## Hhfac adsorbed on Rh(100), Hhfac: hexafluoroacetylacetone (enol)
detailed balance with unit sticking on optB88-vdW//rev-vdW-DF2 results
remark: the same calculation in rev-vdW-DF2 missed its lab check on binding energies
log10(kd/s⁻¹) for desorption at 200 °C: -6.8
log10(kd/s⁻¹) for desorption at 300 °C: -2.3
log10(kd/s⁻¹) for desorption at 400 °C: 0.9